DFT results

Hg1 In4 Pd1 (P4/mmm, #123); HSE (remark: doubtful: it includes the strain energy of another functional's geometry); formation energy per atom -0.3 eV atom⁻¹
C2 Cu1 Rb1 (P4/mmm, #123); MGGAC (remark: doubtful); average electron effective mass 0.51 m_e
Ge3 Nb1 O8 (Cmmm, #65); WC; DOS within ~0.4 eV of EF 0.149 states/eV per atom
WSiSe (P4/nmm); r2SCAN+rVV10; V/N 17 Å^3/atom
B4 Ta1 W2 (Immm, #71); PET-MAD-S 1.6 (machine-learned potential); formation energy per atom -0.5 eV atom⁻¹
Cd5 Mg1 Te7 Zn1 (R3m, #160), uniaxial strain ε = -1% along [112̄0]; r²SCAN; average transverse strain 0.326 %
C2 In1 Sn1 V4 (P6̄m2, #187), lattice fixed to that of V₄C₂SnGe; MACE-MPA-0 (machine-learned potential); elastic constant C44 94.34 GPa; νH 0.310; longitudinal sound speed in the polycrystalline material 6.735 km/s; aggregate shear-wave velocity VS 3.533 km/s; Debye temperature derived from elastic moduli 503.6 K
Ag6AsPS6 (R3), at 1 GPa; optB88-vdW; calculated band gap 1.1 eV